DFT results

Crystal; Space group; System; Theory; Remark; Result
bare amorphous InGaZnO4; -; "surface O atom (bonded to Zn and In, and to Si of the adsorbate; 0.9 Å below the adsorbate-free surface's top heavy atom) beside intact adsorbed SiH3(NiPr2), coverage 0.86 per nm²"; HSE06 ΔSCF on r2SCAN+rVV10 geometries; "its lab check passed, but had no case like this; one small patch, and a learned potential made the glass; partly dissociated, with a bond stretched by over 18%; at best metastable, as a reacted form is lower; a bond of the surface opens"; "core-level O 1s binding energy (from the vacuum level of the adsorbate-free surface, calibrated to one measured line) 537.14 eV; core-level O 1s binding-energy shift (relative to the substrate's own line) 1.09 eV"
gas-phase reaction Hf(CH3O)(MeCp)2(CH3) + cyclo[NHSiH2NHSiH2] → Hf(cyclo[NSiH2NHSiH2])(CH3O)(MeCp)2 + CH4; -; "second reactant: a molecular model of a silazane ring of two Si; surface modeled: silicon nitride"; r2SCAN-D4//ωB97X-D3(BJ); "not checked against measurements; a structure keeps a stray imaginary mode"; activation enthalpy at 298 K (from separated reactants, singlet path) 51.8 kJ/mol
antipolar orthorhombic (Pbca) ZrO2 with La on 6.25% of the cation sites, Ge on 3.12% of the cation sites and compensating vacancies on 1.56% of the O sites; -; stress-free, one quasi-random Zr29La2GeO63 cell; HSE06 on r2SCAN+rVV10 geometries; not checked against measurements; calculated band gap (counting any defect levels) 5.14 eV
Au; Fm-3m; Sb replacing Au at the coherent twin interface with (111) twin plane; r2SCAN (VASP); -; relaxation volume (far from the fault) 7.2 Å³
amorphous In-Ga-Zn-O (In:Ga:Zn = 1:3:2); -; "Ga atom (bonded to 5 O; 3.80 Å from the defect) at an O vacancy holding two H (charge +2; as one H on metal and a hydroxyl; the missing O was bonded to 1 Ga and 3 Zn; nearest metals Ga at 1.7 Å, Zn at 2.1 Å, Zn at 2.2 Å, Zn at 2.7 Å and Ga at 3.0 Å)"; HSE06 on r2SCAN geometries; "such values missed their lab check; a learned potential made the glass; includes a lasting rearrangement of the glass"; quadrupole coupling C_Q of ⁷¹Ga -17.7 MHz
hydrogenated amorphous silicon carbonitride (a-SiCN:H, 39 at.% H, Si36N22C28H54 cell); -; one Xe atom, lowest-energy site in one cell, centered 2.96 Å from the nearest atom of the pristine glass, shortest contact Xe–H 3.05 Å; PBE0-D3(BJ) on r2SCAN+rVV10 geometries; "not checked against measurements; the glass is a bond-switching model"; solution energy (from the free gas, negative if bound) -0.46 eV
SiH2Cl2 on clean Si(100)-p(2×2) with buckled dimers; -; molecular adsorption, coverage 0.85 nm⁻²; rev-vdW-DF2//r2SCAN+rVV10; "the same calculation in r2SCAN+rVV10 missed its lab check; at best metastable, as a reacted form is lower in r2SCAN+rVV10"; adsorption energy (negative if bound) -0.47 eV
OH-terminated m-HfO2(-111) (terminal OH: 2.3 nm⁻², bridging OH: 2.3 nm⁻²); -; "C atom (bonded to O and Ru; one of 3 alike) of intact adsorbed tricarbonyl(2,3-dimethylbutadiene)ruthenium, adsorption density 0.76 nm⁻²"; r2SCAN+rVV10; -; "bond length C-O 1.16 Å; bond length C-Ru 1.89 Å; height above the adsorbate-free surface's top heavy atom 1.6 Å"
GaAs(110), with one OH on each top Ga and one H on each top As; -; "O atom (in ClMoO2; bonded to Mo; one of 2 alike) of the adsorbed product of the step O-H* + MoO2Cl2 → O-MoO2Cl* + HCl, coverage 0.74 per nm²"; r2SCAN ΔSCF on r2SCAN+rVV10 geometries; "its lab check passed, but had no case like this; the surface is metastable, as it has a lower form; the product may have lower forms; less sure, as electrons probably drifted into a level that the hole pulls down"; core-level O 1s binding energy (from the vacuum level of the adsorbate-free surface, calibrated to one measured line) 535.72 eV
amorphous Si3N4, surface groups: 4.3 NH2/nm² + 4.3 NH/nm²; -; "reaction [C5H7O2]* + RuCpEt(CO)2 → [C5H7O2]Ru(C5H5)Et(CO)* + CO (RuCpEt(CO)2 = dicarbonyl(cyclopentadienyl)(ethyl)ruthenium) at a full inhibitor layer of acetylacetone (enol) (bound by Hacac + NH2* → C5H7O2* + NH3; 3.4 per nm²), less one molecule per cell,, supercell area of 1.16 nm²"; optB88-vdW//r2SCAN+rVV10; "not checked against measurements; its edge-sharing tetrahedra may be unusually reactive; one patch of a glass that a learned potential made; the separated products may be too high; the slab has a lower form"; reaction energy (from the separated reactants to the separated products) 0.96 eV
thermal atomic layer deposition of RuAl from RuF5, followed by Al(CH3)2Cl and then H2, on the Al-terminated RuAl(100) surface; -; doses: 10 Pa for 2 s then 100 Pa for 10 s then 100 Pa for 10 s, with 5 s purges; a mean-field microkinetic model on r2SCAN+rVV10//rev-vdW-DF2 (worse than guessing on published processes); "this model missed its lab check; saturation is unsure, as dense layers rebuild the surface; no growth of RuAl, with solid AlF3 favoured; that may be false, as this functional puts deposition too far uphill; the co-reactant alone keeps depositing its own metal; not yet steady"; "net Al growth per cycle (400 °C) -0.015 atoms/nm²; net Ru growth per cycle (400 °C) 0.00 atoms/nm²"
free pair of neutral rubidium and cesium atoms; -; lowest-energy state found, separate α and β spatial orbitals; scalar-relativistic r2SCAN; -; "expectation value of S² (0.8 Å apart) 0.00; expectation value of S² (0.9 Å apart) 0.00; expectation value of S² (1 Å apart) 0.00; expectation value of S² (1.1 Å apart) 0.41; expectation value of S² (1.2 Å apart) 2.01; expectation value of S² (1.3 Å apart) 1.00"
3C-SiC; -; As_Si, net charge +1 per defect, number density 1 x 10^20/cm^3, scattering by free charge carriers excluded; PBEsol (partly with r2SCAN force constants) + T-matrix and Boltzmann transport; "the same calculation in r2SCAN missed its lab check on dopants that give free carriers; the defect's scattering is probably a little low; may not be converged in the phonon mesh"; "lattice thermal conductivity at 300 K (free paths limited by boundaries to 20 nm) 30.8 W/(m K); lattice thermal conductivity at 300 K (free paths limited by boundaries to 100 nm) 70.3 W/(m K); lattice thermal conductivity at 300 K (free paths limited by boundaries to 1000 nm) 126 W/(m K)"
CH3CCH on Ni-terminated δ-Ni2Si(100), indexed with b < a < c; -; -; r2SCAN+rVV10//rev-vdW-DF2; the same calculation in rev-vdW-DF2 missed its lab check; "adsorption energy (negative if bound) -2.25 eV; formation energy (against CH4(g) and H2(g)) 3.06 eV"
the second transition state in the aqueous cleavage of the Si-O bond of Si(OSiH3)2(SiH3)-OSiH3 (a cluster model of silicon's native oxide) by F⁻; -; "3 further explicit waters, etchant at 1 mol/L, associative path; at this point: Si-O breaks"; ωB97M-V/SMD//B3LYP-D4; -; "Si-O Wiberg bond order (bond to the leaving group) 0.14; intrinsic atomic orbital charge on the central Si 1.55 e; intrinsic atomic orbital charge on the leaving O -1.03 e"
amorphous In-Ga-Zn oxide (In:Ga:Zn = 4:2:3); -; "O atom (bonded to 4 Zn; 3.96 Å from the defect) at interstitial H (charge +1; as a hydroxyl; nearest metals Zn at 2.2 Å, Zn at 2.6 Å, In at 2.6 Å, In at 2.7 Å and In at 2.8 Å)"; r2SCAN meta-GGA; "such values missed their lab check; a learned potential made the glass"; "quadrupole coupling C_Q of ¹⁷O -1.86 MHz; field-gradient asymmetry η 0.63"
amorphous In-Ga-Zn-O (In:Ga:Zn = 2:2:1); -; "In atom (bonded to 6 O; 4.00 Å from the defect) at interstitial H (charge -1; as a hydroxyl; nearest metals Zn at 2.4 Å, In at 2.7 Å, In at 2.8 Å, Ga at 2.9 Å and In at 3.1 Å)"; r2SCAN meta-GGA; "such values missed their lab check, which had only other elements; a learned potential made the glass; metals trap two of the electrons, and in HSE06 such forms are almost never as stable as charge +1"; "quadrupole coupling C_Q of ¹¹⁵In -142 MHz; field-gradient asymmetry η 0.37"
clean α-Al2O3(0001) surface; -; "Cl atom (in Cl3Si; bonded to Si; one of 2 alike) of reacted SiCl4 (split into Cl3Si (on Al and O) and Cl (on Al)), adsorption density 0.73 nm⁻²"; r2SCAN ΔSCF on r2SCAN+rVV10 geometries; "its lab check passed, but had no case like this; other products may be lower"; core-level Cl 2p3/2 binding energy (from the vacuum level of the adsorbate-free surface, calibrated to one measured line) 205.11 eV
reaction Al(CH3CH(CH2)CH3)3I* + TiI3* → Al(CH3CH(CH2)CH3)2I* + Ti(CH3CH(CH2)CH3)I3* on Al-terminated γ-TiAl(110); -; -; harmonic transition-state theory on RPBE//rev-vdW-DF2; may include the slab's own magnetism; "log10 of the forward rate constant in s⁻¹ (200 °C, per site at unit coverages) -6.9; log10 of the forward rate constant in s⁻¹ (300 °C, per site at unit coverages) -3.6; log10 of the forward rate constant in s⁻¹ (400 °C, per site at unit coverages) -1.3; log10 of the backward rate constant in s⁻¹ (300 °C, per site at unit coverages) -0.3"
Fe adatom on free-standing 1L 1H-MoSe2 with one top-face Se atom exchanged for O; -; -; r2SCAN+rVV10; "not checked against measurements; assumes that the spin changes freely"; "barrier to pass through the sheet from where it lands (from above) 1.28 eV; barrier to pass through the sheet from where it lands (from below) 1.05 eV"
wurtzite GaN; P63mc; Li_Ga, charge 0, Cs but nearly C3v symmetry, local vibrational mode: the 5th highest of 5, in a phonon gap; r2SCAN meta-GGA; -; "share of the mode's kinetic energy (on the defect's Li) 0.54; share of the mode's kinetic energy (on an N 1.99 Å from the defect's Li) 0.13; share of the mode's kinetic energy (on an N 1.95 Å from the defect's Li) 0.03; share of the mode's kinetic energy (on an N 2.10 Å from the defect's Li) 0.02; angle of the motion from the c axis (for the defect's Li) 79 degrees"
Ta(NMe2)5 adsorbed on dried amorphous SiO2, with strained, exposed Si and 1.4 free OH per nm²; -; coverage 0.69 per nm², reacted: split into TaC8H24N4 (on O) and C2H6N (on Si), 1 Ta-N bond opened; r2SCAN+rVV10; "this method missed its lab check; one small patch, and a learned potential made the glass; the surface is metastable, as it has a lower form; other products may be lower"; reactive adsorption energy from the gas (negative if exothermic) -3.98 eV
a-Ta2O5 slab with 4.7 surface OH per nm²; -; "reaction O-H* + Hf(NMe2)4 → O-Hf(NMe2)3* + HNMe2 (Hf(NMe2)4 = tetrakis(dimethylamido)hafnium) at a full inhibitor layer of butanethiol (bound by BuSH + OH* → C4H9S* + H2O; 3.1 per nm²), less one molecule per cell,, 10 Pa gas pressure, 1.27 nm² cell"; transition-state theory on ωB97M-V//r2SCAN+rVV10; "not checked against measurements; an upper limit; one patch of a glass that a learned potential made; other bonds change too; the slab has a lower form; with estimated vibrations"; "log10 of the net rate per site in s⁻¹, ignoring competing reactions (150 °C) 4.1; log10 of the net rate per site in s⁻¹, ignoring competing reactions (250 °C) 4.1; log10 of the net rate per site in s⁻¹, ignoring competing reactions (350 °C) 4.0"
amorphous In-Ga-Zn-O (In:Ga:Zn = 10:1:1); -; "In atom (neighbours O at 2.06, 2.11, 2.12, 2.16 and 2.28 Å; nearest metal In at 3.09 Å), pristine, quenched model 1"; LAK ΔSCF on r2SCAN geometries; "not checked against measurements; a learned potential made the glass"; core-level In 3d binding-energy shift (relative to its element's mean in the defect-free film) 0.06 eV